{"compound": "single-electron reduction of the [FeF2(H2O)4]⁺ cation to its neutral form in water", "method": "PBE0-D3(BJ)/SMD//B3LYP-D4 with no outer waters and a literature proton hydration energy", "remark": "the same calculation in ωB97M-V/SMD missed its lab check; the method's mean absolute error on like measurements is 0.38 V", "standard potential E° vs. SHE [V]": 0.49}
{"compound": "gas-phase dissociative electron attachment e⁻ + Ru(EtCp)Me → Ru(EtCp) + CH3⁻", "method": "r²SCAN-D4//ωB97X-D3(BJ)", "remark": "not checked against measurements", "thermodynamic threshold energy at 0 K [eV]": 3.07}
{"compound": "La-doped layered hexagonal Al0.75Sc0.25N (16.7% of cation sites, layers held flat)", "system": "no applied stress, one SQS realization with cell contents Al28Sc12La8N48", "method": "r²SCAN+rVV10", "remark": "not checked against measurements", "a-axis lattice constant [angstrom]": 3.560, "unit-cell parameter c [angstrom]": 4.531}
{"compound": "amorphous In-Ga-Zn oxide (In:Ga:Zn = 2:2:1)", "system": "In atom (bonded to 6 O at 2.10 to 2.25 Å), defect-free, quenched sample 8", "method": "DFT (r2SCAN)", "remark": "such values missed their lab check, which had only other elements; a learned potential made the glass", "¹¹⁵In NQCC (C_Q) [MHz]": 128, "EFG asymmetry parameter η": 0.30}
{"compound": "InGaZnO4 in the amorphous phase", "system": "Zn atom (bonded to 5 O at 1.97 to 2.24 Å), defect-free, melt-quenched sample 6", "method": "LAK on r²SCAN geometries", "remark": "such values missed their lab check; a learned potential made the glass", "⁶⁷Zn C_Q [MHz]": 23.4}
{"compound": "amorphous SiO2 with 4.1 F per nm²", "system": "(dimethylamino)trimethylsilane adsorbed, 1.45 nm² cell", "method": "r²SCAN+rVV10", "remark": "not checked against measurements; one patch of a glass that a learned potential made; the slab has a lower form", "energy change on adsorption of the intact molecule (negative if bound) [eV]": -0.66}
{"compound": "the reaction Rh(cyclo[CCHCHCHCH])(cod)* → Rh(cod)* + cyclo[CCHCHCHCH]* on Rh(211)", "system": "cod: 1,5-cyclooctadiene", "method": "harmonic transition-state theory on optB88-vdW//rev-vdW-DF2", "remark": "the same calculation in rev-vdW-DF2 missed its lab check on barriers; no saddle, and the path may rise further", "log10(k_f/s⁻¹) at 200 °C": 7.7, "log10(k_f/s⁻¹) at 300 °C": 8.6, "log10(k_f/s⁻¹) at 400 °C": 9.3, "log10 of the reverse reaction rate per site in s⁻¹ at unit coverages and 300 °C": 4.4}
{"compound": "Mg at the coincidence interface of Rh(111) with Al-terminated α-Al2O3(0001)", "system": "one solute atom per 0.75 nm², matched at 3:1 surface cells, rotated by 30°, Al2O3 strained by -2.2% and -2.2%", "method": "DFT (PBEsol)", "remark": "the same calculation in r2SCAN missed its lab check; an idealized interface, with no sites tried inside the Al2O3; the cell's two interfaces act on each other across the thin layer; a lower structure may exist; a lower, rearranged form isn't counted", "Rice-Wang change in work of separation per solute atom, solute on the Rh fracture surface (negative if embrittling) [eV]": -0.27}
{"compound": "Al", "system": "aluminum-vacancy-assisted migration of aluminum-site silicon, path: the lowest for long-range travel", "method": "RPBE", "remark": "a rival form or path lies close; the same calculation in PBEsol missed its lab check", "migration volume ΔV_m = ∂E_m/∂P [Å³]": 3.3, "dE_m/dε for in-plane biaxial strain, (111) plane (ε > 0 in tension, min. over orientations) [meV/%]": -21, "biaxial strain sensitivity of the activation energy for migration, (111) plane, tension positive, signed maximum over orientations [meV/%]": -4, "min. dE_m/dε over orientations (uniaxial stress ∥ [100], tensile ε > 0) [meV/%]": -34, "max. dE_m/dε over orientations (uniaxial stress ∥ [100], tensile ε > 0) [meV/%]": 10}
{"compound": "SiC", "space_group": "#186", "system": "single Shockley fault with Zhdanov notation (3,1) on (0001), 4H polytype, Zhdanov notation read towards the Si face, 2% biaxial tensile strain in the plane", "method": "PBEsol on r²SCAN geometries", "remark": "not checked against measurements", "fault energy per unit area [mJ/m²]": 16.2}
{"compound": "the reactant complex of the gas-phase reaction Hf(CH3)2Cp2 + Si(O)(OSiH3)2 → Hf(OSi(OSiH3)2(cyclo[CHCHCHCHCH]))(CH3)2Cp", "system": "singlet; second reactant: a molecular model of a silanone, which is an Si=O; surface modeled: silica", "method": "r²SCAN-D4//ωB97X-D3(BJ)", "remark": "not checked against measurements", "298 K enthalpy referenced to the isolated reactants [kJ/mol]": -49.1}
{"compound": "the gas-phase dissociative electron attachment e⁻ + AlMe2(SH) → AlMe2 + SH⁻", "method": "CCSD(T)//ωB97X-D3(BJ)", "remark": "not checked against measurements", "thermodynamic threshold energy at 0 K [eV]": 1.97}
{"compound": "substitutional N on an O site with added H near the amorphous Al2O3/amorphous InGaZnO4 interface", "system": "at a depth of 2.7 Å in amorphous InGaZnO4 from interface 2", "method": "hybrid DFT (HSE06)", "remark": "one site in one model; its depth differs with its charge", "total spin magnetisation in charge state +2 [μB]": 0.00}
{"compound": "gas-phase reaction YCl2(OEt) → YCl2 + OEt", "method": "CCSD(T)//PBE0-D3(BJ)", "remark": "not checked against measurements", "bond dissociation enthalpy at 298 K [kJ/mol]": 498.6}
{"compound": "decomposition of adsorbed CH3C(CH)O to adsorbed CH3CO and adsorbed CH on the Ir(211) surface", "method": "harmonic transition-state theory on RPBE//rev-vdW-DF2", "log10(k_f/s⁻¹) at 200 °C": 1.4, "log10(k_f/s⁻¹) at 300 °C": 3.4, "log10(k_f/s⁻¹) at 400 °C": 4.7, "log10 of the reverse reaction rate per site in s⁻¹ at unit coverages and 300 °C": -2.0}
{"compound": "ZrSi2", "space_group": "#63", "system": "silicon-site cobalt, Wyckoff 4c site of Si, shortest interatomic distance 2.60 Å (to Si)", "method": "DFT (r2SCAN)", "remark": "it's magnetic in only some functionals", "ΔV_rel, 216-site supercell [Å³]": -1.5, "nearest defect atom–Si distance [angstrom]": 2.49, "off-center displacement of the Co defect atom [angstrom]": 0.19, "Q_Bader(Co), defect atom [e]": -0.26, "local magnetic moment of the Co defect atom, positive when parallel to the cell's total moment [μB]": 1.62}
{"compound": "Lu2Ni2Al", "space_group": "Immm", "system": "r2SCAN structure, axes a < b < c", "method": "hybrid DFT (HSE06)", "ballistic conductance per unit area across the (111) plane [×10¹⁵ S/m²]": 0.586}
{"compound": "CH3NHCH(a) → CH3NHC(a) + H(a) on the Ru(0001) facet", "method": "RPBE//rev-vdW-DF2", "remark": "not checked against measurements", "reaction energy at infinite separation of the adsorbed species [eV]": -0.60}
{"compound": "zinc blende Al0.67Sc0.33N doped with Ge on 12.5% of cation sites, charge-compensated by cation vacancies on 4.17% of cation sites", "system": "no applied stress, one SQS realization with cell contents Al24Sc16Ge6N48", "method": "HSE06 on r²SCAN+rVV10 geometries", "remark": "this method missed its lab check", "computed bandgap energy (counting any defect levels) [eV]": 2.95}
{"compound": "the reaction CHNH* → CNH* + H* on Mo/Si-terminated tetragonal MoSi2(110)", "method": "r²SCAN+rVV10//rev-vdW-DF2", "remark": "the same calculation in rev-vdW-DF2 missed its lab check; a much lower path may exist", "transition-state energy relative to the adsorbed reactant [eV]": 1.75}
{"compound": "a-Al2O3 with an OH site density of 7.2 sites/nm²", "system": "reaction O-[C3H9Si]* + MoO2Cl2 → O-MoOCl2(O[C3H9Si])* at a full inhibitor layer of (diethylamino)trimethylsilane (bound by SiMe3(NEt2) + H* → SiC3H9* + C4H11N; 2.7 per nm²), lateral cell area: 1.11 nm²", "method": "optB88-vdW//r²SCAN+rVV10", "remark": "not checked against measurements; one patch of a glass that a learned potential made; the slab has a lower form", "energy of the transition state with respect to the separated reactants [eV]": 0.72, "activation energy from the adsorbed state [eV]": 1.35, "ΔE, separated reactants → adsorbed products [eV]": -0.54}
{"compound": "c-BN", "system": "nitrogen-site silicon, charge state -1", "method": "DFT (PBEsol)", "Si self-force constant (same in all directions) [eV/Å²]": 45.8}
{"compound": "Ti5Si3", "space_group": "#193", "system": "vacant silicon site", "method": "PBEsol + dilute-defect thermodynamics", "remark": "the same calculation in r2SCAN missed its lab check on diffusion in compounds", "E_f^eff (300 °C, stoichiometric) [eV]": 2.16, "Arrhenius formation energy at 300 °C in Si-rich material (0.2 at.% excess Si) [eV]": 3.61, "Arrhenius formation energy at 300 °C in Ti-rich material (0.2 at.% excess Ti) [eV]": 1.26}
{"compound": "zinc-blende SiC (3C, F-43m) with 6.25% Ge substitution on the Si sublattice (3.0×10²¹ dopants/cm³)", "system": "neutral dopants arranged periodically, fixed undoped r2SCAN cell, without spin-orbit interaction", "method": "HSE06 on r²SCAN geometries", "remark": "not checked against measurements", "number of free charge carriers in the host bands per impurity atom": 0.00, "computed band gap E_g of the undoped host [eV]": 2.223, "computed E_LUMO − E_HOMO of the doped cell over the sampled k-points [eV]": 2.247}
{"compound": "Ti2N", "space_group": "P42/mnm", "system": "Co migration by the interstitial mechanism", "method": "PBEsol on r²SCAN geometries", "remark": "not checked against measurements", "activation energy for migration in the [001] direction [eV]": 0.44, "barrier to long-range 3D migration [eV]": 2.55, "solution energy at the highest saddle point, relative to bulk Co [eV]": 3.11}
{"compound": "a-In–Ga–Zn–O with cation ratio In:Ga:Zn = 3:2:1", "system": "Ga atom (bonded to 4 O; 3.00 Å from the defect) at an O vacancy holding one H (charge -1; as H on metal; the missing O was bonded to 2 In and 2 Ga; nearest metals Ga at 2.0 Å, In at 2.1 Å, In at 2.2 Å, Ga at 2.2 Å and In at 3.5 Å)", "method": "LAK on r²SCAN geometries", "remark": "such values missed their lab check; a learned potential made the glass; metals trap two of the electrons, and in HSE06 such forms are almost never as stable as charge +1", "⁷¹Ga quadrupolar coupling constant C_Q [MHz]": -14.5}
{"compound": "Mg-doped polar orthorhombic ZrO2 (Pca2₁) with Mg on 3.12% of cation sites and charge-compensating vacancies on 1.56% of O sites", "system": "single-domain (001) epitaxial film at -2% in-plane biaxial strain, single Zr31MgO63 SQS, 1 ∥ long axis, 3 ∥ polarization defined relative to the fluorite phase", "method": "DFT (r2SCAN)", "remark": "not checked against measurements; functionals disagree widely", "piezoelectric coefficient e33 [C/m2]": -0.53}
{"compound": "gaseous TiCl2(NH3)", "system": "name: amminedichlorotitanium", "method": "ωB97M-V//ωB97X-D3(BJ)", "remark": "a ground state's spin is unsure; spin-contaminated", "ΔE_relax (anion, neutral geometry → anion geometry) [eV]": -0.07}
{"compound": "zincblende GaN with 16.7% La cation substitution", "system": "no applied stress, one SQS realization with cell contents Ga40La8N48", "method": "DFT (LDA)", "remark": "not checked against measurements", "energy referenced to the wurtzite polymorph [meV per formula unit]": 36.8}
{"compound": "bare m-HfO2(-111) surface", "system": "N atom (in C9H24HfN3; bonded to 2 C and Hf, and to Hf of the surface; one of 2 alike) of the adsorbed product of the step Hf(NEtMe)4 → Hf(NEtMe)3* + NEtMe*, adsorbate coverage of 0.76 per nm²", "method": "r²SCAN ΔSCF on r²SCAN+rVV10 geometries", "remark": "its lab check passed, but had no case like this; the product may have lower forms", "N 1s XPS binding energy referred to the vacuum level of the surface before adsorption and calibrated to a single measured peak [eV]": 403.28}
{"compound": "the gas-phase reaction SeHEt → SeH + Et", "method": "a collision-limit estimate on ωB97M(2)//PBE0-D3(BJ)", "remark": "not checked against measurements", "log10 of the upper-bound first-order rate constant (s⁻¹) in the high-pressure limit at 200 °C": -11.4, "log10 of the upper-bound first-order rate constant (s⁻¹) in the high-pressure limit at 300 °C": -6.3, "log10 of the upper-bound first-order rate constant (s⁻¹) in the high-pressure limit at 400 °C": -2.7}
{"compound": "the gas-phase dissociative ionization e⁻ + Cu(NMe2) → Cu + NMe2⁺ + 2 e⁻", "method": "ωB97M-V//ωB97X-D3(BJ)", "remark": "not checked against measurements; unsure, as CCSD(T) disagrees; a ground state's spin is unsure; the ion is taken intact, though it has a lower isomer", "thermodynamic threshold energy at 0 K [eV]": 10.69}